Calculated properties

Q: What does ωB97X-D3(BJ) give for the product complex of the gas-phase protolysis Mo((CH3)3CN)2(N(CH3)2)2 + HCOOH → Mo((CH3)3CN)2(N(CH3)2)(HCOO) + HN(CH3)2 (singlet)?
A: The r_Mo–N (bond cleaved in the reaction) is 2.27 Å, the Mayer bond order of the Mo–N bond broken in the reaction is 0.45, the r_H–O (bond cleaved in the reaction) is 1.84 Å, the Mayer bond order of the H–O bond broken in the reaction is 0.11, the r(Mo–O) for the bond made in the reaction is 2.13 Å and the Mayer bond index of the Mo-O bond that the reaction creates is 0.50.

Q: What does HSE06 ΔSCF on r2SCAN+rVV10 geometries give for a Cl atom (in Cl3V; bonded to V) of the adsorbed product of the step O-H* + VCl4 → O-VCl3* + HCl on hydroxylated α-cristobalite SiO2(101) (single silanols, 4.9 OH/nm²) (θ = 0.61 nm⁻²) (remark: its lab check passed, but had no case like this; the product may have lower forms)?
A: The Cl 2p3/2 core-level binding energy (CLBE, from the surface's pre-adsorption vacuum level, aligned to one measured peak) is 204.23 eV.

Task: estimate the r2SCAN on HSE06 geometries result for F on the C site next to vanadium on the Si site in 4H-carborundum (4H host, Si-sublattice h site and C-sublattice k site, -1 charge state, spin-3/2, near-Cs symmetry).
Answer: N↑ − N↓ summed over all C atoms 0.23 electrons, N↑ − N↓ summed over all F atoms 0.07 electrons, N↑ − N↓ summed over all Si atoms 0.53 electrons and N↑ − N↓ summed over all V atoms 2.17 electrons

Task: estimate the HSE result for the Cl_O-La_Al associate in alpha-aluminium oxide (0 charge state, S = 1/2, symmetry close to C1) (remark: this charge is never the stable one).
Answer: N↑ − N↓ summed over all Al atoms 0.28 electrons, N↑ − N↓ summed over all Cl atoms 0.05 electrons, N↑ − N↓ summed over all La atoms 0.30 electrons and N↑ − N↓ summed over all O atoms 0.36 electrons

Q: What does HSE give for the Ag_Zn-v_O associate in wurtzite zinc monoxide (P63mc, #186) (charge 0, spin 1/2, about Cs symmetry, nucleus: O with 4 Zn at 1.94 to 2.00 Å, 4.35 Å from the atom with the most spin, mean of 2 alike) (remark: this charge is never the stable one)?
A: The ¹⁷O isotropic hyperfine coupling constant is -11.1 MHz, the electron–nuclear dipolar coupling constant T for ¹⁷O (A∥ = A_iso + 2T) is -3.95 MHz, the oxygen-17 quadrupole coupling constant (QCC) is -0.81 MHz, the electric field gradient asymmetry parameter is 0.24, the net unpaired spin inside the atomic Voronoi polyhedron is 0.024 electrons and the local s-channel spin population (PAW-sphere projection) is 0.001 electrons.

Task: estimate the r2SCAN on HSE06 geometries result for F on O's site next to Si on Hf's site in HfO2 (Pca21) (charge 0, spin 1/2, on the O site with 3 Hf at a mean 2.10 Å, about C1 symmetry, nucleus: Hf with 7 O at 2.02 to 2.26 Å, 3.39 Å from the atom with the most spin) (remark: this charge is never the stable one; the electron may be partly the host's own).
Answer: net unpaired spin inside the atomic Voronoi polyhedron 0.010 electrons

Task: estimate the LAK on r2SCAN geometries result for an O atom (bonded to 4 Ga at 1.95 to 2.11 Å) in amorphous In-Ga oxide (In:Ga = 1:5) (defect-free, quenched sample 5) (remark: such values missed their lab check; a learned potential made the glass).
Answer: ¹⁷O NMR quadrupolar coupling parameter C_Q 2.77 MHz

Q: What does r2SCAN+rVV10 give for originally adsorbate-free Si(100) with buckled dimer rows in p(2×2) order, with 6.8 HCl nm⁻² added by adsorption (cell area 1.18 nm²) (remark: a rebuilt layer, which a real surface needn't reach)?
A: The ⟨q_Bader⟩ before modification, surface Si sites taking up 1 added H is -0.10 e and the q_Si from Bader analysis, averaged over surface Si with 1 bonded added H, after modification is 0.74 e.

Q: What does r²SCAN give for Sn (I41/amd) (white-tin-type structure, in tension along [110], other stresses relaxed)?
A: The deformation energy ΔE at 1% strain in tension is 0.7 meV per atom, the deformation energy ΔE at 2.5% strain in tension is 3.9 meV per atom, the deformation energy ΔE at 5% strain in tension is 14.7 meV per atom, the deformation energy ΔE at 7.5% strain in tension is 30.7 meV per atom, the deformation energy ΔE at 10% strain in tension is 50.2 meV per atom and the deformation energy ΔE at 12.5% strain in tension is 71.5 meV per atom.

Q: What does optB88-vdW//rev-vdW-DF2 give for the reaction Ni(dmap)2* → Ni(CH3N(CH3)CH2C(CH3)O)(dmap)* + H* on Al/Ni-terminated NiAl(110) precovered with 4.9 C2H5 per nm² (1.64 nm² cell, dmap: 1-dimethylamino-2-propoxide) (remark: the same calculation in rev-vdW-DF2 missed its lab check on clean surfaces' barriers; the barrier may be too high, as the path starts above the reactants' lowest state; it binds differently on the clean surface)?
A: The change in transition-state energy from the clean surface, with both energies relative to the gas is 0.97 eV.

Task: estimate the HSE06 ΔSCF result for a Zn atom (bonded to 4 O at 1.93 to 2.12 Å; 1.9 Å from the defect's centre; 2.1 Å into the amorphous InGaZnO4 from the interface) at N on O's site with added H (charge +5; spin moment 1 μB; 0.9 Å into the amorphous InGaZnO4 from the interface) in a stack of SiO2 on InGaZnO4 (both amorphous, model 2) (remark: atoms' shifts narrowly missed their lab check; one small model of the interface; the mean of any spin-split line; includes a wider rearrangement of the stack; an unsure alignment; atoms move off their sites).
Answer: Zn 2p binding energy shift relative to the average inside the defect-free amorphous InGaZnO4 2.10 eV

Task: estimate the r2SCAN-D4//ωB97X-D3(BJ) result for the gas-phase ion-pair formation e⁻ + BMe2(tBu) → BMe2⁺ + tBu⁻ + e⁻ (remark: not checked against measurements).
Answer: minimum energy thermochemically required for the reaction at 0 K 9.87 eV

Q: What does harmonic transition-state theory on optB88-vdW//rev-vdW-DF2 give for the reaction HCOOH* → CHOH* + O* on Ir(111) precovered with 2.9 PF3 per nm² (1.03 nm² cell) (remark: the same calculation in rev-vdW-DF2 missed its lab check on clean surfaces' barriers; any barrier to entering the layer is left out)?
A: The log10 of the reactive sticking coefficient at 300 °C, neglecting site blocking by the layer is -6.5.

Q: What does transition-state theory with Eckart tunneling on r2SCAN-D4//ωB97X-D3(BJ) give for the gas-phase ligand exchange ReF6 + AlH3 → ReHF5 + AlH2F (remark: not checked against measurements; overstated, as the saddle lies below the reactants; strong spin-orbit coupling is left out)?
A: The log10(k_∞/cm³ molecule⁻¹ s⁻¹) at 100 °C is -11.5, the log10(k_∞/cm³ molecule⁻¹ s⁻¹) at 200 °C is -11.9, the log10(k_∞/cm³ molecule⁻¹ s⁻¹) at 300 °C is -12.1 and the log10(k_∞/cm³ molecule⁻¹ s⁻¹) at 400 °C is -12.2.

Task: estimate the r²SCAN result for an O interstitial at the Σ11 (113)/[1-10] symmetric tilt GB in NiSi2 (fluorite structure) (most stable interstitial site that displaces no host atom, one solute atom per 0.72 nm²) (remark: not checked against measurements; it's nearly two separate defects in one place).
Answer: energy of the segregated solute minus that of the solute at an interstitial site in bulk NiSi2 -1.76 eV

Q: What does r²SCAN give for arsenic substituted on a Si site at the CSL interface between C54-type TiSi2(001) and N-terminated wurtzite AlN(000-1) (replacing Si at a distance of 2.8 Å from the interface plane, one solute per 0.79 nm², 4:9 surface-cell ratio, relative rotation 0.1°, AlN under 2.5% and 1.9% strain, lattice constants a < b < c) (remark: not checked against measurements; an idealized interface, with no sites tried inside the AlN)?
A: The segregation energy from substitutional solution in the TiSi2 bulk (negative when the solute is bound) is -0.12 eV.

Q: What does G0W0@ωB97X-D3(BJ)//ωB97X-D3(BJ) give for gaseous In(OAc) (name: (acetato)indium)?
A: The ionization energy of occupied level 1, counted from the highest, degenerate levels grouped is 9.1 eV.

Q: What does r2SCAN+rVV10 give for oxygen-deficient Sr-doped rutile TiO2 (1 Ti-site Sr and 1 O vacancy in 12 f.u.) (most stable configuration found, cell and ions fully relaxed, P1 symmetry, ideal rutile axes (a ≤ b)) (remark: this method missed its lab check; the rutile cell is probably only metastable; the rutile cell is partly reconstructed; the rutile cell can't hold a distortion that may lower it; the cell is polar, so this may be a frozen ferroelectric's response; undoped rutile TiO2 comes out much too soft)?
A: The frequency of the a-polarised soft phonon is 81 cm^-1, the frequency of the soft mode polarized along b is 81 cm^-1, the c-axis soft-mode frequency is 88 cm^-1, the soft-mode fraction of the ionic dielectric constant along a is 0.13, the proportion of the ionic dielectric response along b arising from the soft phonon is 0.19 and the soft-mode fraction of the ionic dielectric constant along c is 0.16.

Task: estimate the harmonic transition-state theory on optB88-vdW//rev-vdW-DF2 result for the reaction AlCl3* → AlCl2* + Cl* on Al/Sc-terminated Al3Sc(111) precovered with 2.5 (MeCp) per nm² (A = 2.03 nm²) (remark: the same calculation in rev-vdW-DF2 missed its lab check on clean surfaces' barriers; the saddle has no imaginary mode on a rigid slab; the surface itself rearranges; the layer rearranges into a higher form than its reference, and a lower one may exist; may include a further rebuilding of the surface; may be too fast, as any rise to the separated fragments isn't counted).
Answer: log10 of the reactive sticking coefficient at 300 °C, neglecting site blocking by the layer 0.0

Task: estimate the HSE result for monoclinic (P21/c) Hf0.5Zr0.5O2 with Ca on 3.12% of the cation sites, compensating vacancies on 1.56% of the O sites and uncompensated vacancies on 1.56% of the O sites (stress-free, one quasi-random Zr16Hf15CaO62 cell) (remark: not checked against measurements).
Answer: min(a_pc, b_pc, c_pc) 5.147 Å, intermediate-length cell edge in the pseudocubic setting 5.187 Å and long-axis lattice parameter of the pseudocubic cell 5.318 Å

Task: estimate the rev-vdW-DF2 with spin-orbit coupling result for a stack of two identically oriented WSi2N4 monolayers in the AbBcBbA BcCaCcB arrangement (strain: -2% biaxial, stacking order: bottom → top, anions: uppercase) (remark: not checked against measurements).
Answer: electrostatic potential offset Δφ of the upper layer relative to the lower (averaged over atomic positions) 107.7 mV

Task: estimate the r2SCAN+rVV10 result for rutile TiO2 with 1 Y for Ti and 1 P for Ti in 16 formula units (lowest arrangement found, stress-free, space group P1, the ideal rutile cell's axes a ≤ b) (remark: this method missed its lab check; the rutile cell can't hold a distortion that may lower it; the cell is polar, so this may be a frozen ferroelectric's response; undoped rutile TiO2 comes out much too soft).
Answer: frequency of the a-polarised soft phonon 63 cm^-1, frequency of the soft mode polarized along b 59 cm^-1, c-axis soft-mode frequency 59 cm^-1, soft-mode fraction of the ionic dielectric constant along a 0.35, proportion of the ionic dielectric response along b arising from the soft phonon 0.12 and soft-mode fraction of the ionic dielectric constant along c 0.63

Q: What does HSE06 ΔSCF give for a C atom (bonded to 1 H at 1.09 Å and 3 Si at 1.85 to 1.88 Å; bonded to the added H; 2.2 Å into the 4H-SiC from the interface) at a Si vacancy with added 2 H (charge -1; spin moment 1 μB; 2.1 Å into the 4H-SiC from the interface) in a stack of SiO2 on (11-20)-oriented SiC (4H polytype) (remark: atoms' shifts narrowly missed their lab check; one small model of the interface; the mean of any spin-split line)?
A: The C 1s core-level shift (CLS) referenced to the average binding energy inside the 4H-SiC with the defect absent is -0.50 eV.

Task: estimate the PBE0-D3(BJ)//ωB97X-D3(BJ) result for the gas-phase dissociative electron attachment e⁻ + TiCl4(NCMe) → TiCl3(NCMe)⁻ (rearranged) + Cl (NCMe: acetonitrile) (remark: not checked against measurements).
Answer: minimum energy thermochemically required for the reaction at 0 K 0.77 eV

Task: estimate the PBEsol on HSE06 geometries result for a Mn_Zr center in m-zirconium oxide (charge -1, spin 2, about C1 symmetry, nucleus: Zr with 7 O at 2.05 to 2.28 Å, 3.13 Å from the atom with the most spin).
Answer: net unpaired spin inside the atomic Voronoi polyhedron 0.007 electrons

Task: estimate the DD-r2SCAN result for a Ru_Ge center in argutite (germanium oxide) (N↑ − N↓ equivalent to 2 μB at q = 0 and 1 μB at q = -1) (remark: such barriers missed their lab check, and real ones can be far lower).
Answer: classical e⁻ capture barrier (CCD curve crossing, q_initial = 0) 0.19 eV, Marcus barrier for electron capture in charge state 0 0.18 eV, classical thermal barrier for hole capture from the 1D configuration-coordinate model, starting charge state -1 2.34 eV and nonradiative hole capture barrier in the Marcus approximation, charge state -1 before capture 2.29 eV

Q: What does r²SCAN give for dissolved Sn in cubic Ni3Si (trinickel silicide) (Pm-3m, #221) (element-rich limits at μ_i = μ_i(pure element) or where a vacancy formation energy reaches zero, other compounds neglected) (remark: not checked against measurements; a lower, disordered structure isn't counted; this route is in doubt)?
A: The activation energy for interstitial diffusion at equilibrium under Ni-rich conditions, referenced to the most stable site is 7.31 eV and the activation energy for interstitial diffusion at equilibrium under Si-rich conditions, referenced to the most stable site is 5.78 eV.

Task: estimate the TASK on r2SCAN+rVV10 geometries result for a PbZr0.5Ti0.5O3(001) thin-film capacitor (polar tetragonal P4mm phase) with TiN(001) electrodes at zero bias (short circuit) (16 cation planes thick, ending in (Zr,Ti)O2 below and PbO above, ordered alloy, rock-salt TiN strained to fit the film, abrupt single-domain model, polarized toward the top interface) (remark: the same calculation in HSE06 missed its lab check; the electrode is strained by up to 5.5%; sensitive to spin).
Answer: n-type Schottky barrier with polarisation pointing away from the interface 0.49 eV, electron injection barrier at the electrode to which the polarization points 0.51 eV, hole barrier Φ_h at the interface with negative bound polarization charge 2.91 eV and p-type Schottky barrier with polarisation pointing towards the interface 2.89 eV

Task: estimate the LAK on r2SCAN geometries result for a Ga atom (bonded to 4 O; 3.28 Å from the defect) at an O vacancy (charge 0; the missing O was bonded to 2 Ga and 1 Zn; nearest metals Ga at 1.6 Å, Ga at 1.7 Å, Zn at 2.6 Å, Ga at 3.0 Å and Ga at 3.3 Å) in Ga-Zn-O in the amorphous phase (Ga:Zn at. ratio 5:1) (remark: such values missed their lab check; a learned potential made the glass).
Answer: ⁷¹Ga quadrupolar coupling constant C_Q 18.4 MHz

Q: What does r2SCAN+rVV10 give for the reaction I* + H* → HI(g) (recombinative desorption) at neighbouring atoms of two dimers in one row (Ge-I and Ge-H) on H-terminated Ge(001)-(2×1) except at the reaction site (surface supercell of 2.56 nm²)?
A: The ZPE correction to the reaction energy, with separated products as the final state is -0.09 eV.

Q: What does r²SCAN give for V_O–Cl complex near the a-Al2O3/a-SiO2 interface (0.6 Å into the a-Al2O3 from interface 1) (remark: one site in one model; shallow levels aren't counted; includes a wider rearrangement of the stack; its depth differs with its charge)?
A: The energetically favored charge state with the Fermi level at the top of the valence band of amorphous Al2O3 is 1 e and the stable charge state at the CBM of amorphous Al2O3 is -1 e.

Q: What does r2SCAN on r2SCAN+rVV10 geometries give for an N atom (bonded to H, C and Si, and to Ta of the surface; one of 2 alike) of intact adsorbed SiH2(NHtBu)2 on clean c-TaN(100) with a distorted structure (θ = 0.65 nm⁻²) (remark: the thin slab distorts; the surface is metastable, as it has a lower form)?
A: The ground-state q_Bader(N) is -1.53 e.